Simulation summary

the reaction Ir(C2H4)2(Cp)* → Ir(C2H4)2* + (Cp)* on Ir(111) precovered with 5.0 O per nm² (1.61 nm² cell) was studied in r2SCAN+rVV10//rev-vdW-DF2 (remark: the same calculation in rev-vdW-DF2 missed its lab check on clean surfaces' barriers; the clean surface's value is doubtful; the saddle is mainly another motion than the bond's breaking), where its ΔE_a,app (covered − clean), with gas-phase reference states equals 0.39 eV.
Within DFT (PBEsol), randomly placed Cl atoms on Al sites in CuAl2 (I4/mcm) (4% of Al sites, equivalent to 2.9 per 100 total lattice sites) (remark: many defects may have changed form on relaxing) is found to have a d_min(Cl–Cl) of 3.18 Å, a smallest separation between any chlorine atom and its nearest copper neighbour of 2.35 Å, a smallest separation between any chlorine atom and its nearest aluminum neighbour of 2.31 Å, a d_min(Cu–Cu) of 2.39 Å, a smallest separation between any copper atom and its nearest aluminum neighbour of 2.41 Å and a d_min(Al–Al) of 2.64 Å.
Within G0W0@ωB97X-D3(BJ)//ωB97X-D3(BJ), gaseous TeCl (name: tellurium monochloride) (remark: not checked against measurements) is found to have an electron binding energy of occupied level 1, numbered downward from the highest with degenerate levels taken together of 8.5 eV, an electron binding energy of occupied level 2, numbered downward from the highest with degenerate levels taken together of 8.9 eV, an electron binding energy of occupied level 3, numbered downward from the highest with degenerate levels taken together of 9.8 eV, an electron binding energy of occupied level 4, numbered downward from the highest with degenerate levels taken together of 12.2 eV, an electron binding energy of occupied level 5, numbered downward from the highest with degenerate levels taken together of 12.5 eV and an electron binding energy of occupied level 6, numbered downward from the highest with degenerate levels taken together of 12.8 eV.
an adsorbed Na monomer on the clean (001) surface of beta-Mo2N was studied in transition-state theory on rev-vdW-DF2 (remark: the same calculation in r2SCAN+rVV10 missed its lab check on barriers; only a scale, as the barrier is under 3 kT), where its surface-diffusion hop rate per path, lowest-barrier direction, 250 °C equals 1.2e+11 s⁻¹ and its surface-diffusion hop rate per path, lowest-barrier direction, 400 °C equals 2.3e+11 s⁻¹.
Within DD-PBE0 on HSE06 geometries, Ga on Zr's site in monoclinic ZrO2 (P21/c) (charge +1, spin 1, about C1 symmetry, nucleus: O with 3 Zr at 2.08 to 2.18 Å and 1 O at 2.32 Å, 5.13 Å from the atom with the most spin) (remark: a lower, rearranged state exists) is found to have a ¹⁷O isotropic hyperfine coupling constant of -19.1 MHz, a ¹⁷O anisotropic hfi parameter (A∥ − a)/2 of -20.5 MHz, an e²qQ/h for ¹⁷O of -3.59 MHz and a spin-up minus spin-down electron count in the atom's Voronoi cell of 0.250 electrons.
Within rev-vdW-DF2, an ordered monolayer of the alcohol C18H38O (R-OH → RO* + H*, R = octadecyl, H* on a surface anion) on clean MgO(100) surface (molecular coverage 3.25 nm⁻², 2 per periodic cell) (remark: protons moved, so the layer isn't quite the equation's product) is found to have a number of gauche defects in the chains of 0 per cell, a mean molecule–substrate bond count of 1 per molecule and a mean d(O_mol–Mg_surf) of 2.07 Å.
Within r2SCAN meta-GGA, a Ga atom (bonded to 5 O; 3.03 Å from the defect) at interstitial H (charge +1; as a hydroxyl; nearest metals Ga at 2.6 Å, In at 2.7 Å, In at 2.7 Å, Ga at 3.0 Å and Zn at 3.4 Å) in amorphous InGaZnO4 (remark: such values missed their lab check; a learned potential made the glass; includes a lasting rearrangement of the glass; the sign means little, as η is near 1) is found to have a ⁷¹Ga quadrupole coupling C_Q (eQV_zz/h) of 13.9 MHz and a quadrupole asymmetry parameter η of 0.90.
Within r2SCAN ΔSCF on r2SCAN+rVV10 geometries, an N atom (bonded to H, C and Si, and to Hf of the surface; donating an H bond to O; one of 2 alike) of intact adsorbed SiH2(NHtBu)2 on clean monoclinic HfO2(-111) slab (0.76 nm⁻² coverage) (remark: its lab check passed, but had no case like this; at best metastable, as a reacted form is lower) is found to have a N 1s BE (vs. E_vac of the adsorbate-free surface, one-point calibration to experiment) of 403.39 eV.
H/Si0.5Ge0.5(100)-(2×1) (one H per dimer atom) + 6.5 O(ads) per nm² (surface area of 1.23 nm² per cell) was studied in r2SCAN+rVV10 (remark: a rebuilt layer, which a real surface needn't reach; one random arrangement of the alloy), where its final-state mean Bader charge of surface germanium bonded to 1 added O equals 0.52 e.
Within ωB97X-D3(BJ), the protolytic elimination of CH4 from Sn(CH3)2(OH)2 + H2O to form Sn(CH3)(OH)3 in the gas phase is found to have a d(Sn–O) of the new bond in the first product of 1.96 Å, a Mayer bond order between the newly bonded Sn and O atoms in the first product of 0.96, a net atomic charge of Sn in the first product by Hirshfeld partitioning of 0.74 e, a length of the newly formed H–C bond in the second product of 1.10 Å and a Mayer bond order of the second product's new hydrogen–carbon bond of 1.00.
Within rev-vdW-DF2 on r2SCAN+rVV10 geometries, the reaction Nb-O + CH3OH → Nb-OCH3 + H-O of one molecule with one Nb-O bond in a-Nb2O5 (single site chosen for a low-energy product: bond length 1.8 Å, Nb under attack with 5 O neighbors, departing O with 2 Nb neighbors and a bond angle of 142°) (remark: barely checked against measurements; a learned potential made the glass; other bonds change too; probably about 0.2 eV too low, to judge by coupled cluster on molecules; the search is unsure in glasses with a metal; the attacked bond doesn't fully break) is found to have a relative TS energy ΔE_TS (w.r.t. the gas-phase reactant and guest-free glass) of 0.44 eV and an activation barrier ΔE‡ referenced to the molecule's most stable precursor state at the bond of 0.85 eV.
the Sn dopant at a symmetric tilt grain boundary in bcc Mo (Σ17, boundary plane (530), rotation axis [001]) (solute in place of Mo, solute density per area 3.46 nm⁻²) was studied in r2SCAN meta-GGA, where its minimum Sn-Mo internuclear distance equals 2.81 Å, its minimum Sn–Sn separation equals 3.15 Å, its Bader charge of the Sn solute equals -0.17 e and its change in grain boundary normal expansion with respect to the clean boundary equals 0.18 Å.